Task: estimate the GGA-PBE result for the (0001) surface plane of tin (Sn) in #194 (7.7 Å film, hydrogen-capped).
Answer: distance between the slab's top and bottom atomic planes, not counting H 4.650 angstrom and minimum pair distance r_min (H atoms omitted) 2.850 angstrom